Computed values

CHCCH* + O* → CHCC* + OH* on Mo(111) / rev-vdW-DF2 / C-H distance in the transition state (breaking bond) 1.41 Å / H-O distance in the transition state (forming bond) 1.37 Å / magnitude of the transition state's imaginary frequency (rigid slab) 1431 cm-1 / net Bader charge on the adsorbate in the transition state -2.52 e / zero-point correction to the forward barrier -0.15 eV
alpha-quartz SiO2 (P3221), Sb on Si's site, charge 0, spin 1/2, about C1 symmetry, nucleus: Si with 4 O at 1.60 to 1.63 Å, 3.08 Å from the atom with the most spin / DD-PBE0 on HSE06 geometries (remark: the isotropic part lacks core polarization) / isotropic ²⁹Si hyperfine coupling a 12.1 MHz / axial ²⁹Si hyperfine coupling b (A∥ = a + 2b) -0.59 MHz
single Cu adatom at an Zn-substituted close-packed step of Cu(100), with every second edge atom replaced by Zn / transition-state theory on RPBE with r2SCAN+rVV10's prefactor (remark: the same calculation in r2SCAN+rVV10 missed its lab check on barriers; the added element's arrangement is assumed) / rate per path of hopping on the terrace (25 °C) 8900 s⁻¹ / rate per path of hopping on the terrace (100 °C) 480000 s⁻¹ / rate per path of hopping on the terrace (250 °C) 4.5e+07 s⁻¹ / rate per path of hopping on the terrace (400 °C) 5.6e+08 s⁻¹
amorphous ternary oxide containing indium and gallium in a mole ratio of 2 to 1, O atom (of a hydroxyl; neighbours Ga at 1.91 Å (which has 5 O), Ga at 2.08 Å (5 O), In at 2.52 Å (6 O); H at 0.978 Å; 0.98 Å from the defect) at interstitial H (charge +1; as a hydroxyl; nearest metals Ga at 2.4 Å, In at 2.4 Å, Ga at 2.6 Å, Ga at 2.6 Å and In at 2.8 Å) / HSE06 on r2SCAN geometries (remark: such values missed their lab check; a learned potential made the glass; includes a lasting rearrangement of the glass; the sign means little, as η is near 1) / quadrupole coupling C_Q of ¹⁷O -4.78 MHz / field-gradient asymmetry η 0.97
amorphous In-Ga oxide (In:Ga = 1:2), O atom (bonded to 2 In and 1 Ga; 2.72 Å from the defect) at an O vacancy holding one H (charge +1; as H on metal; the missing O was bonded to 4 In; nearest metals In at 2.1 Å, In at 2.2 Å, In at 2.3 Å, Ga at 3.3 Å and In at 3.6 Å) / r2SCAN (remark: such values missed their lab check; a learned potential made the glass) / quadrupole coupling C_Q of ¹⁷O 6.02 MHz / field-gradient asymmetry η 0.03
intermediate in the aqueous oxidation of the Si-Ge bond of SiH3-GeH3 (a cluster model of SiGe) by HO2⁻, 3 further explicit waters, etchant at 1 mol/L, multistep oxidation; at this point: adduct / ωB97M-V/SMD//B3LYP-D4 / Si-Ge Wiberg bond order (bond to the leaving group) 0.72 / intrinsic atomic orbital charge on the central Si 0.71 e / intrinsic atomic orbital charge on the leaving Ge -0.02 e / Si-O Wiberg bond order (new bond) 0.41
aqueous conversion of [Ta(H2PO2)(OH)4(H2O)] (octahedral, singlet, ligand bound by 1 O) to [TaO(H2PO2)(OH)2(H2O)] (square pyramidal, singlet, ligand bound by 1 O), balanced by liquid water; ligand, in any protonation state: hypophosphite / ωB97M-V/SMD//B3LYP-D4 with no outer waters (remark: not checked against measurements) / standard Gibbs energy change at 25 °C 26.8 kJ/mol
Si(100)-(2×1), with one Cl on each dimer atom, etch step (*Si)2(*SiCl)GeCl → the surface without it + GeCl2(g) (GeCl2 leaving, with its neighbour's Cl; Ge in place of the reacting Si atom), 1.18 nm² cell / r2SCAN+rVV10 (remark: for the first to leave a perfect terrace; other bonds change too) / zero-point correction to the reaction energy (to the separated products) -0.11 eV